DFT results

GaAlNP [P3m1], (11-20) surface, 3.5 Å film | DFT-LDA (remark: doubtful: it includes the strain energy of another functional's geometry) | surface formation energy: 0.60 J/m2
YSc2Al2GaN6 [#5] | DFT (PBE) | atomic volume: 10.9 Å^3/atom